compound; symmetry; system; theory; remark; surface energy per unit area [J/m2]
Mg5Rh6Bi intermetallic; No. 65; (010) facet, slab thickness = 6.6 Å; r2SCAN+SOC; doubtful: it includes the strain energy of another functional's geometry; 1.80
SrAgP; P63/mmc; (11-20) surface, 6.5 Å film; DFT-r2SCAN; -; 1.02
barium gold gallium silicide BaAu2GaSi; No. 129; (100) facet, slab thickness = 6.8 Å; DFT-HSE06; doubtful: it includes the strain energy of another functional's geometry; 0.73
niobium telluride NbTe4; No. 124; (100) facet, slab thickness = 6.5 Å; r2SCAN+SOC; -; 0.12
Tl2GeF6; No. 164; (11-20) facet, slab thickness = 11.6 Å; DFT (LDA); doubtful: it includes the strain energy of another functional's geometry; 0.36
scandium gold silicide ScAuSi; No. 187; (11-20) facet, slab thickness = 6.3 Å; PET-MAD-S 1.6 (machine-learned potential); -; 1.50
hafnium niobium titanium carbide Hf2Nb3TiC6; No. 12; (110) facet, slab thickness = 9.0 Å; DFT-r2SCAN; -; 2.49
strontium bismuth iodide Sr2BiI; No. 166; (11-20) facet, slab thickness = 7.3 Å; DFT-HSE06; -; 0.55
calcium copper germanide CaCu2Ge; No. 194; (10-10) facet, slab thickness = 7.1 Å; DFT-r2SCAN; -; 1.25
PtSbSe; P213; (001) surface, 12.7 Å film; rev-vdW-DF2; doubtful: it includes the strain energy of another functional's geometry; 0.55
KNCO; R3m; (11-20) surface, 10.4 Å film; r2SCAN+rVV10; -; 0.25
CaYZn4; Immm; (100) surface, 4.4 Å film; r2SCAN+SOC; -; 1.03
magnesium yttrium hafnium oxide MgY2HfO6; No. 14; (010) facet, slab thickness = 5.7 Å; r2SCAN+D3(BJ); -; 1.72
Zr3Pt3ZnAl2 intermetallic; No. 38; (010) facet, slab thickness = 6.1 Å; HSEsol+SOC; doubtful: it includes the strain energy of another functional's geometry; 2.39
Co5Ni intermetallic; No. 189; (10-10) facet, slab thickness = 14.8 Å; DFT-PBEsol; -; 3.05
ScTiIr intermetallic; No. 62; (001) facet, slab thickness = 7.7 Å; MACE-MPA-0 (machine-learned potential); -; 1.58
Pt2NiCu3 intermetallic; No. 12; (100) facet, slab thickness = 7.8 Å; DFT-HSE06; doubtful: it includes the strain energy of another functional's geometry; 1.88
Ti6Ru5Ir intermetallic; No. 71; (001) facet, slab thickness = 12.9 Å; MACE-MPA-0 (machine-learned potential); -; 2.28
iron nickel boride FeNiB2; No. 11; (010) facet, slab thickness = 6.0 Å; MACE-MPA-0 (machine-learned potential); -; 2.52
titanium platinum gallium antimonide Ti2Pt2GaSb; No. 122; (110) facet, slab thickness = 8.6 Å; PET-OMat-S+D3(BJ) (machine-learned potential); -; 2.12
Mn8Co; I4/mmm; (101) surface, 9.4 Å film; PET-OMat-S (machine-learned potential); -; 2.69
CaBi intermetallic; No. 194; (10-10) facet, slab thickness = 16.8 Å; MACE-MPA-0 (machine-learned potential); -; 0.49
Co7Cu intermetallic; No. 44; (100) facet, slab thickness = 6.1 Å; DFT (LDA); doubtful: it includes the strain energy of another functional's geometry; 3.46
LaPtAlSi2; I4mm; (100) surface, 13.0 Å film; DFT-r2SCAN; -; 1.05